BaScSb in P4/nmm | r2SCAN+rVV10 | Sb 5p orbital occupancy per atom: 4.5 | centre of gravity of the occupied Sb 5p states with respect to the Fermi energy: -2.90 eV